First-principles data

When a C atom (in a molecule with no bond to the surface; bonded to 2 O and C) of intact adsorbed CF3COOH on amorphous SiO2 bearing 4.1 silicon-bound CH3 groups per square nanometer (areal coverage of 0.69 per square nanometer) is calculated with HSE06 ΔSCF on r2SCAN+rVV10 geometries (remark: its lab check passed, but had no case like this; one small patch, and a learned potential made the glass; less sure, as electrons probably drifted into a level that the hole pulls down), the core-level C 1s binding energy (from the vacuum level of the adsorbate-free surface, calibrated to one measured line) is 295.03 eV. We ran r2SCAN ΔSCF on r2SCAN+rVV10 geometries on a C atom (in C5H7O2; bonded to O and 2 C, and to Ru of the surface) of the adsorbed product of the step Cu(acac)2 → Cu(acac)* + acac* on clean (0001) surface of ruthenium (areal coverage of 0.99 per square nanometer) (remark: its lab check passed, but had no case like this; the product may have lower forms) and found that its core-level C 1s binding energy (from the Fermi level, calibrated to one measured line) is 285.96 eV. We ran r2SCAN ΔSCF on r2SCAN+rVV10 geometries on a C atom (bonded to 3 H and C) of intact adsorbed acetic acid on fluorinated monoclinic HfO2(-111) with a surface F density of 18.3 × 10¹⁴ cm⁻² (areal coverage of 0.76 per square nanometer) (remark: its lab check passed, but had no case like this; the surface is metastable, as it has a lower form; a bond of the surface opens) and found that its core-level C 1s binding energy (from the vacuum level of the adsorbate-free surface, calibrated to one measured line) is 291.92 eV. When a C atom (in C6H16N, which has no bond to the surface; bonded to 3 H and C; one of 3 alike) of reacted NEt3 (turned into C6H16N (with H from the slab, with no bond to the surface)) on O/TiN(111) (1 ML in bulk-continuation N sites, 1/3 of the O present as OH) (areal coverage of 1.08 per square nanometer) is calculated with RPBE ΔSCF on r2SCAN+rVV10 geometries (remark: its lab check passed, but had no case like this; an idealized termination; other products may be lower; the hole is probably overscreened in this small cell; a charge-transfer final state, so the main line may lie higher), the core-level C 1s binding energy (from the Fermi level, calibrated to one measured line) is 286.34 eV.